DFT results

compound  space group  case  theory  remark  highest phonon wavenumber at q = 0 (without LO–TO splitting) [cm-1]
monoclinic ordered Sb2S1.5Se1.5  No. 6  -  PET-MAD-S 1.6+D3(BJ) (machine-learned potential)  without LO-TO splitting  315
monoclinic AlGa3As3Sb  No. 6  -  GFN1-xTB (tight binding)  without LO-TO splitting  321
rhombohedral PbSn2Si2  No. 160  -  SevenNet-0 (machine-learned potential)  without LO-TO splitting  316
tetragonal AlGa4NAs4  No. 119  -  GFN1-xTB (tight binding)  without LO-TO splitting  370
orthorhombic Al2GaP3  No. 44  -  PBE  without LO-TO splitting  431
orthorhombic ordered W0.5Mo0.5  No. 67  (001) in-plane biaxial strain of -0.8%  SevenNet-0 (machine-learned potential)  without LO-TO splitting  171
CsCl-type CsH  -  -  PBE  without LO-TO splitting  286
tetragonal CdSrF4  No. 129  -  PET-MAD-S 1.6 (machine-learned potential)  without LO-TO splitting  393